Calculated properties

| formula | space group | system | method | remark | result |
|---|---|---|---|---|---|
| ordered TaW₀.₂₅Mo₀.₇₅ | Pmmm, #47 | neutral vacancy on the tantalum sublattice (next to 4 Mo and 4 W), 32-atom cell, from the pure elements | PET-MAD-S 1.6 (machine-learned potential) | - | formation energy 4.82 eV |
| MgV₄O₁₀ | P-1, #2 | neutral vacancy on the vanadium sublattice (4-fold site), 30-atom cell | HSE06 | - | computed widest gap near the Fermi level 2.942 eV; computed gap between filled and empty levels 2.942 eV; net spin moment of the cell 1 μB; largest spin moment on one atom 0.709 μB |
| TlSnCl₃ | P-1, #2 | neutral interstitial krypton, 30-atom cell, from the pure elements | PET-OMat-S (machine-learned potential) | doubtful: it includes the strain energy of another functional's geometry | formation energy 1.55 eV |
| AuAlTe₂ | I-42d, #122 | - | PBE0 | - | computed band gap 1.76 eV |